WMoGeSi$_{3}$ [P4mm] | PW91 | DOS within ~0.2 eV of E$_{F}$ 0.104 states/eV per atom
CdNiSe$_{2}$ (cadmium nickel selenide) [R3m], (11-20) surface, 8.2 Å slab | GGA-PBE | DOS within ~0.2 eV of E$_{F}$ 0.767 states/eV per atom | spin polarization near E$_{F}$ 11.56 % | highest spin magnetic moment among all atomic sites 0.331 Bohr magnetons
Zr2CN [R-3m], (11-20) surface, 4.9 Å film | GGA-PBEsol | DOS within ~0.2 eV of E$_{F}$ 0.413 states/eV per atom
Fe2SeTe [P4mm], sheet, 4 layers | LDA | DOS within ~0.2 eV of E$_{F}$ 0.910 states/eV per atom | spin polarization near E$_{F}$ -13.99 % | highest spin magnetic moment among all atomic sites 1.759 Bohr magnetons
C54 TiSi$_{2}$ [Fddd] | LDA | DOS within ~0.2 eV of E$_{F}$ 0.362 states/eV per atom
WSiC2 [R3m], (11-20) surface, 7.7 Å film | GGA-PBEsol | DOS within ~0.2 eV of E$_{F}$ 0.407 states/eV per atom
PtTe (platinum telluride) [R-3m], sheet, 1 ML | LDA | DOS within ~0.2 eV of E$_{F}$ 0.560 states/eV per atom
CoNiSi$_{4}$ (cobalt nickel silicide) [P4/mmm], (101) surface, 6.2 Å slab | GGA-PBE (remark: doubtful) | DOS within ~0.2 eV of E$_{F}$ 0.233 states/eV per atom
TiMoN (titanium molybdenum nitride) [I4$_{1}$md], (110) surface, 7.4 Å slab | optB88-vdW | DOS within ~0.2 eV of E$_{F}$ 0.893 states/eV per atom
CuSn4 [Ccce], (110) surface, 5.5 Å film | MS2 | DOS within ~0.2 eV of E$_{F}$ 0.409 states/eV per atom
ordered W$_{0.75}$Mo$_{0.25}$ [Cmmm] | GGA-PBE | DOS within ~0.2 eV of E$_{F}$ 0.497 states/eV per atom | mean Fermi velocity ⟨v$_{F}$⟩ 7.335 10⁵ m/s
NiSi (nickel silicide) [Pmmn], (001) surface, 18.7 Å slab | r²SCAN | DOS within ~0.2 eV of E$_{F}$ 0.332 states/eV per atom
InGaBAs$_{3}$ [P3m1] | LDA | DOS within ~0.2 eV of E$_{F}$ 0.044 states/eV per atom
CrO$_{2}$ (chromium oxide), (100) film, thickness ≈ 9 Å | GGA-PBEsol | DOS within ~0.2 eV of E$_{F}$ 0.372 states/eV per atom | spin polarization near E$_{F}$ 99.96 % | highest spin magnetic moment among all atomic sites 1.742 Bohr magnetons
intermetallic Ta$_{2}$WMo$_{2}$ [Fmmm], (010) surface, 4.6 Å slab | r²SCAN | DOS within ~0.2 eV of E$_{F}$ 1.011 states/eV per atom
intermetallic PdSn$_{4}$, (110) film, thickness ≈ 8 Å | BLYP (remark: doubtful) | DOS within ~0.2 eV of E$_{F}$ 0.470 states/eV per atom